{"compound": "SrRhPtGe2", "space_group": "I-4m2", "method": "r²SCAN", "real part of the dielectric function at 633 nm": -0.93, "optical dielectric constant (imaginary part, 633 nm)": 14}
{"compound": "TlBr", "space_group": "Cmcm", "method": "r2SCAN+rVV10", "incompressibility [GPa]": 22, "experiment": "TlBr (CsCl type, Pm-3m): bulk modulus 22.43 GPa (single crystal, 300 K, adiabatic, ultrasonic pulse)"}